Simulation summary

Within r2SCAN + T-matrix and Boltzmann transport, Cr replacing Ga in alpha-gallia (defect conc. 1E20/cm³, zero charge, 3 unpaired e⁻) (remark: this method missed its lab check; leaves out scattering by the defect's spin or reorientation) is found to have a ⟨τ<sub>ph</sub>-def⁻¹⟩ at 1.5 THz of 0.13 ns⁻¹, a ⟨τ<sub>ph</sub>-def⁻¹⟩ at 2 THz of 0.42 ns⁻¹, a ⟨τ<sub>ph</sub>-def⁻¹⟩ at 3 THz of 2.3 ns⁻¹, a ⟨τ<sub>ph</sub>-def⁻¹⟩ at 4 THz of 13 ns⁻¹, a ⟨τ<sub>ph</sub>-def⁻¹⟩ at 6 THz of 31 ns⁻¹ and a ⟨τ<sub>ph</sub>-def⁻¹⟩ at 8 THz of 28 ns⁻¹. Within r2SCAN + T-matrix and Boltzmann transport, Ag replacing In in ZnInGaO<sub>4</sub> (indium gallium zinc oxide) in R3m (ordered configuration, charge state 0, spin S = 2/2, n<sub>def</sub> = 1 × 10²⁰ cm⁻³) (remark: this method missed its lab check; leaves out scattering by the defect's spin or reorientation; the change in the bonds probably reaches beyond the atoms calculated; the real, disordered material conducts heat much less well) is found to have a ⟨τ<sub>ph</sub>-def⁻¹⟩ at 0.5 THz of 0.0093 ns⁻¹, a ⟨τ<sub>ph</sub>-def⁻¹⟩ at 1 THz of 0.15 ns⁻¹, a ⟨τ<sub>ph</sub>-def⁻¹⟩ at 1.5 THz of 0.88 ns⁻¹, a ⟨τ<sub>ph</sub>-def⁻¹⟩ at 2 THz of 2.3 ns⁻¹, a ⟨τ<sub>ph</sub>-def⁻¹⟩ at 3 THz of 51 ns⁻¹ and a ⟨τ<sub>ph</sub>-def⁻¹⟩ at 4 THz of 14 ns⁻¹.